Calculated properties

Within r2SCAN, the (111) surface of VNiGe (Pnma) is found to have a surface formation energy of 2.10 J m-2.

Within HISS, copper beryllium tin sulfide (Cu2BeSnS4) (I-42m, tetragonal) is found to have a HISS-predicted energy gap of 1.63 eV and an offset of the lowest direct gap above the band gap calculated with HISS of 0.00 eV.

Within r2SCAN, Pt2CuAl (P4/mmm) is found to have a heat of formation of -0.75 eV atom⁻¹.

SrLaNiRuO6 (Pc) was studied in r2SCAN+rVV10, where its mean atomic volume equals 12.0 A^3/atom.

V3Te4Se2 (C2/m, monoclinic) was studied in r2SCAN+DMFT at 600 K with a fixed double counting, paramagnetic, where its PM-state E_gap (DMFT) equals 0.0 eV, its maximum root-mean-square z component of the instantaneous local moment in DMFT equals 2.25 Bohr magnetons and its maximum single-axis long-lived local moment of the paramagnetic phase from DMFT equals 1.42 Bohr magnetons.

The (001) face of MnFeAl4 intermetallic (P4/mmm, tetragonal) was studied in r2SCAN, where its surface formation energy equals 1.50 J m-2.

Within PBEsol+DMFT at 600 K with a fixed double counting, paramagnetic, La3NiZn3 (Imm2) is found to have a PM-state E_gap (DMFT) of 0.0 eV, a DMFT mass enhancement of 1.00, a Sommerfeld constant per formula unit calculated within DMFT of 14.4 mJ/(mol K²), a maximum root-mean-square z component of the instantaneous local moment in DMFT of 0.99 Bohr magnetons and a maximum single-axis long-lived local moment of the paramagnetic phase from DMFT of 0.00 Bohr magnetons.

Within r2SCAN+U, gadolinium molybdenum oxide (Gd2Mo3O12) (C2/c, monoclinic) is found to have a heat of formation of -2.60 eV atom⁻¹.